First-principles data

intrinsic stacking fault lying in the (111) plane of random substitutional fcc Ag0.75Cu0.25, no segregation by r2SCAN meta-GGA (remark: rough) => expansion normal to the fault 0.03 Å
amorphous oxide with a metal composition of In:Ga:Zn = 2:1:1, O atom (bonded to 2 In and 1 Ga; 1.69 Å from the defect) at interstitial H (charge -1; as a hydroxyl; nearest metals Zn at 2.5 Å, Zn at 2.6 Å, In at 2.6 Å, In at 2.8 Å and Ga at 2.8 Å) by r2SCAN meta-GGA (remark: such values missed their lab check; a learned potential made the glass; metals trap two of the electrons, and in HSE06 such forms are almost never as stable as charge +1; includes a lasting rearrangement of the glass) => quadrupole coupling C_Q of ¹⁷O 2.61 MHz, field-gradient asymmetry η 0.59
free-standing α-Al2O3(11-20) thin film (corundum, R-3c, 6 cation layers), hkl in the 4.8 × 4.8 × 13.0 Å cell setting, 2 H2O/36 Å² adsorbed on each face by PBEsol on r²SCAN+rVV10 geometries (remark: the same calculation in r2SCAN+rVV10 missed its lab check) => surface energy (mean of both faces, relative to the crystal and free H2O at 0 K) 0.40 J/m², energy change from the bare film (per H2O taken up, negative if favorable) -1.943 eV
*CH2CCH2 + *O → *CH2CCH + *OH on Mo(321) by RPBE//rev-vdW-DF2 (remark: not checked against measurements) => reaction energy (each species adsorbed separately) -0.15 eV
gas-phase dissociation AlMe(SiMe3) → Al(SiMe3) + CH3 by CCSD(T)//ωB97X-D3(BJ) (remark: not checked against measurements) => bond dissociation energy at 0 K 2.15 eV
Ti(CH3)Cl2(ads) on TiSi2(021) (C49 structure, Si termination, a < c < b) by RPBE//rev-vdW-DF2 (remark: the same calculation in rev-vdW-DF2 missed its lab check; the surface itself rearranges) => formation energy (against Ti(s), CH4(g), HCl(g) and H2(g)) -1.97 eV
gaseous SnCl4(py), name: tetrachloro(pyridine)tin by ωB97M-V//ωB97X-D3(BJ) => Cl 3p share of the orbital emptied by vertical ionization 95 %, root-mean-square radius of the orbital emptied by vertical ionization 2.2 Å
amorphous Ga-Zn mixed oxide with a molar Ga-to-Zn ratio of 1:2, Zn atom (bonded to 4 O at 1.93 to 2.17 Å), melt-quench model no. 1, without defects by r²SCAN with semicore states (remark: such values missed their lab check; a learned potential made the glass) => quadrupole coupling C_Q of ⁶⁷Zn 38.0 MHz